Calculated properties

At the level of a mean-field microkinetic model on r2SCAN+rVV10//rev-vdW-DF2 (worse than guessing on published processes), thermal ALD of Ru on Ru(10-11) from Ru(C2H5)Cp(CO)2, then O3, then H2 (doses: 10 Pa for 2 s then 100 Pa for 10 s then 100 Pa for 10 s, with 5 s purges) (remark: this model missed its lab check; the model has no sink for the precursor's carbon, so any that stays limits growth; saturation is unsure, as dense layers rebuild the surface; no growth of Ru, with solid C favoured; that may be false, as this functional puts deposition too far uphill; not yet steady) shows a net growth per cycle of ruthenium at a deposition temperature of 100 °C of 0.00 atoms/nm².